Calculations on the etch step (*N)SiF3 + HF(g) → *NH + SiF4(g) (HF breaking the last Si-N back bond; once the site has reacted with 2 HF; the site also has a dative bond) on β-Si3N4 (0001) slab with 6.0 surface NH2 and 6.0 surface NH per square nanometer (lateral cell area of 1.50 nm²) with r²SCAN+rVV10 (remark: other bonds change too; the reference surface relaxed to a lower form) yield a length of the new N-H bond in the product of 1.01 Å.

With r²SCAN+rVV10, we obtain for the reaction SiMe3(NMe2) → SiC5H15N(H)* (in which the surface's O-H bond parts, with what it took from the surface in brackets; SiMe3(NMe2) = (dimethylamino)trimethylsilane) on (3 OH + 1 H2O) per 4 top Ga atoms on GaN(0001) (lateral cell area: 1.05 nm²) (remark: the polar slab has an unscreened field; the slab has a lower form) a length of the new N-H bond in the product of 1.08 Å.

Calculations on the reaction Hf(NEtMe)4 → HfC12H32N4(H)* (in which the surface's O-H bond parts, with what it took from the surface in brackets; Hf(NEtMe)4 = tetrakis(ethylmethylamido)hafnium) on a-Al2O3 (7.2 OH/nm²) (lateral cell area: 2.22 nm²) with r²SCAN+rVV10 (remark: one patch of a glass that a learned potential made; the slab has a lower form) yield a length of the new N-H bond in the product of 1.04 Å.

Calculations on the etch step *NH + HCl(g) → Cl (on 1 Ti) + *NH-H (HCl splitting its H-Cl bond; once the site has reacted with 1 HCl) on clean (100) surface of TiN (lateral cell area of 1.16 nm²) with r²SCAN+rVV10 yield a length of the new N-H bond in the product of 1.05 Å.